Calculated properties

SnAl2Au2 in P6_3/mmc was studied in r2SCAN, where its modulus of elasticity in shear equals 36 GPa and its E equals 98 GPa.
Within r2SCAN+D4, BiSb2Te3 in P-3m1 is found to have a modulus of elasticity in shear of 19 GPa and an E of 48 GPa.
SbAsTe3 in C2/m was studied in r2SCAN+rVV10, where its modulus of elasticity in shear equals 19 GPa and its E equals 46 GPa.
Within r2SCAN, Ca2Y2Al4O11 in Cm is found to have a modulus of elasticity in shear of 98 GPa and an E of 246 GPa.